With DFT-PBE, we obtain for Al2GaSb3 (space group #8) (ordered, space group Imm2) a volume of 30 Å³ per atom.
With PBE+D3(BJ), we obtain for ScSbTe3 (space group #156) a calculated band gap of 0.7 eV.